| crystal | space group | case | method | remark | result |
|---|---|---|---|---|---|
| Si (silicon) | - | interstitial C paired with interstitial N, Cs-symmetric defect, net charge -1 | PBEsol at r2SCAN's lattice | - | mean distance from N to 3 Si neighbours (for the defect's N, 64-site cell, one k-point) 1.749 Å; mean distance from C to 3 Si neighbours (for the defect's C, 64-site cell, one k-point) 1.789 Å |
| 4H-silicon carbide | P6_3mc, No. 186 | substitutional Cl on the C site paired with substitutional N on the C site, 4H structure, charge state 0, defect point group C1 | r2SCAN meta-GGA | the structure may be metastable in r2SCAN | mean distance from N to 3 Si neighbours (for the defect's N) 1.757 Å; net spin moment 0 μB |